Computed values

Calculations on a top Hf atom (originally bonded to 4 O and 3 Cl) carrying 3 C2H5 (the surface has 3 Cl fewer) on chlorinated monoclinic HfO2(-111), with 9.2 Cl per nm² (1.31 nm² cell) with r2SCAN+rVV10 (remark: includes the strain of a crowded layer) yield a Bader partial charge on the hafnium atom of 2.28 e, a Σq_Bader over the ligands of -1.54 e, an outward displacement Δz of the hafnium atom of 3.10 Å, a shortest bond distance from the Hf atom to the surface of 2.54 Å and a residual coordination number of the Hf atom to the surface of 4.